Calculated properties

O_i point defect near the interface of a-Al2O3 on a-In3GaZn2O8, in amorphous Al2O3, 5.6 Å away from interface 1, relaxed coordination 1 × Al + 1 × O in charge state 0 and 3 × Al in charge state -2 / TASK (remark: one site in one model; the same calculation in HSE06 missed its lab check) / (0/-2) charge transition level above the a-In3GaZn2O8 VBM: 0.88 eV